Computed values

TaNb2W4Cr [R-3m, no. 166] | MACE-MPA-0 (machine-learned potential) | bulk modulus: 283 GPa
paraelectric LiNbO3 [R-3c] | SevenNet-l3i5 (machine-learned potential) | bulk modulus: 142 GPa [lab value: LiNbO3 (R3c): bulk modulus = 115.4 GPa (single crystal, 298 K, constant E, Reuss value from measured single-crystal elastic constants)]
Mg3Cu4Al [I4/mmm] | PET-OMat-S (machine-learned potential) | bulk modulus: 79 GPa
In2BiSe [R-3m], on the lattice of In2BiTe | MACE-MPA-0 (machine-learned potential) | bulk modulus: 26 GPa
CaCu2Se2 [P-3m1, no. 164] | PET-OMAD-S (machine-learned potential) | bulk modulus: 70 GPa
Na2SnSeTe [P2_1/m, no. 11] | PET-OMat-S (machine-learned potential) | bulk modulus: 13 GPa
Ti3Pt4Bi4 [I-42m, no. 121] | PET-OMAD-S (machine-learned potential) | bulk modulus: 110 GPa
Mo2ZnN [P6_3/mmc, no. 194] | PET-OMat-S (machine-learned potential) | bulk modulus: 201 GPa
LaIn2O4 [Cmcm, no. 63] | r²SCAN | bulk modulus: 137 GPa
Lu2Si2O7 [C2/m] | PBEsol | bulk modulus: 154 GPa
ScPt2Ga7 [I4/mmm, no. 139] | SevenNet-0 (machine-learned potential) | bulk modulus: 88 GPa
CoAu6 [R-3m] | EAM (force field) | bulk modulus: 171 GPa